optB86b-vdW on r2SCAN geometries predicts that Mg diffusion by exchange with a vacancy in iridium monosilicide [Pnma, #62] (Si-substitutional, in a pair with V_Si, axes chosen so that c > a > b) (remark: not checked against measurements) has a solute–vacancy binding enthalpy at 0 K (positive when the pair is bound) of 0.28 eV.
RPBE at r2SCAN's lattice predicts that B on N's site in BN [F-43m] (charge +4, C3v symmetry, atom: the defect's B, with 3 N and 3 B as neighbours) has an Einstein wavenumber ν̃_E in the stiffest direction with the remaining atoms held fixed of 705 1/cm.
r2SCAN-D4/SMD//B3LYP-D4 gives HF2⁻-induced Si–Si cleavage of Si(OH)3-Si(SiH3)3 in water (cluster model for Si) (extra explicit waters: 3, etchant: 1 M, mechanism: associative) (remark: this method missed its lab check) a Gibbs free energy of association of the separated reactants into the reactant complex at 25 °C of 1.0 kJ mol⁻¹, a ΔG_TS1 relative to the sum of the isolated reactants (Si–F bond making, T = 25 °C) of 42.1 kJ mol⁻¹, a Gibbs energy change from the separated reactants to the first intermediate (adduct) at 25 °C of 18.2 kJ mol⁻¹, a Gibbs energy change from the separated reactants to transition state 2 (Si–Si bond scission) at 25 °C of 28.4 kJ mol⁻¹, a ΔG of the second intermediate vs. separated reactants (bond broken, new group bound to the center, 25 °C) of -7.8 kJ mol⁻¹ and a TS3 Gibbs energy vs. free reactants (3 H transfers, 25 °C) of -7.4 kJ mol⁻¹.
DFT-r2SCAN gives a (211)-oriented surface of titanium monocarbide [Fm-3m, #225] (C-terminated side of a relaxed 15.9 Å, 1×1 slab whose other side ends in Ti, cut splitting one plane between the faces, Ti at 1.66 Å depth below the outermost atom) (remark: may depend on the slab's thickness; r2SCAN probably overstates the clean faces' magnetism; the clean faces are a reconstruction, which may need heat to form) an out-of-plane displacement Δz from the bulk site (positive outward) of -0.21 Å, a lateral atomic relaxation from the bulk-truncated position of 0.03 Å, a Bader charge of 1.72 e, a nearest Ti–C separation of 1.985 Å and a site-resolved magnetic moment of 0.00 μB.